DFT results

crystal  symmetry  theory  theoretical smallest direct gap [eV]  theoretical SOC-corrected band gap [eV]  theoretical lowest direct energy gap with spin–orbit effects [eV]
Ag3BiS3  R3c  hybrid DFT (HSE06)  2.19  1.28  1.70